Calculated properties

amorphous SiO₂ surface with an OH density of 4.1 nm⁻², reaction O-H* + Ru(EtCp)(dmpd) → O-Ru(EtCp)* + Hdmpd (Ru(EtCp)(dmpd) = (2,4-dimethylpentadienyl)(ethylcyclopentadienyl)ruthenium) at a full inhibitor layer of (dimethylamino)trimethylsilane (bound by SiMe3(NMe2) + H* → SiC3H9* + C2H7N; 2.8 per nm²), less one molecule per cell,, at a gas pressure of 10 Pa, in a 1.45 nm² simulation cell | transition-state theory on optB88-vdW//r2SCAN+rVV10 (remark: not checked against measurements; one patch of a glass that a learned potential made; the slab has a lower form; with estimated vibrations) | activation energy from the local Arrhenius slope for gaseous product desorption at 250 °C: 1.22 eV | log10(k_des/s⁻¹) of the gaseous product at 250 °C: 7.9